[ωB97X-D3(BJ)] the transition state of the gas-phase silylation WO2Cl2 + SiHCl3 → WO2(SiCl3)Cl + HCl, singlet path: magnitude of the imaginary vibrational frequency = 628 cm-1, W–H bond length (additional bond between the reactants) = 2.02 angstrom, W-H Mayer bond order (extra bond between the reactants) = 0.18, sum of Hirshfeld charges on the atoms of the first reactant = -0.08 e
[ωB97X-D3(BJ)] the transition state of the gas-phase protolysis SiBr4 + H2O2 → SiBr3OOH + HBr, singlet path: magnitude of the imaginary vibrational frequency = 357 cm-1, sum of Hirshfeld charges on the atoms of the first reactant = -0.14 e